DFT results

| Crystal | Functional | Remark | ETS − E_min, with min the local minimum just before the transition state [eV] | Ea,rev from the local minimum directly following the TS [eV] |
|---|---|---|---|---|
| surface reaction NH₃(ads) + O(ads) → NH₂(ads) + OH(ads) on Rh(100) | non-spin-polarized r2SCAN+rVV10//rev-vdW-DF2 | the same calculation in rev-vdW-DF2 missed its lab check; these minima needn't be the lowest | 0.506 | 0.005 |
| reaction Hf(NH3)CpCl2* → Hf(NH3)CpCl* + Cl* on HfN(100) | non-spin-polarized r2SCAN+rVV10//rev-vdW-DF2 | the same calculation in rev-vdW-DF2 missed its lab check; these minima needn't be the lowest | 0.240 | 0.488 |
| reaction AlH2(N(CH3)2)* → AlH(N(CH3)2)* + H* on Ni2Al3(10-11) | non-spin-polarized r2SCAN+rVV10//rev-vdW-DF2 | the same calculation in rev-vdW-DF2 missed its lab check; these minima needn't be the lowest | 0.271 | 0.157 |
| reaction SiIOCH(CH3)2* → CH3CH(CH3)O* + SiI* on C54-TiSi2(131) | non-spin-polarized r2SCAN+rVV10//rev-vdW-DF2 | the same calculation in rev-vdW-DF2 missed its lab check; these minima needn't be the lowest | 0.464 | 0.198 |